| Compound | Space group | Theory | Remark | Energy of mixing from MgHgPb2As4 and MgHgGe2As4 in the I-4 structure [meV/atom] |
|---|---|---|---|---|
| MgHgPbGeAs4 | C2 | MS2 | doubtful: it includes the strain energy of another functional's geometry | 4.725 |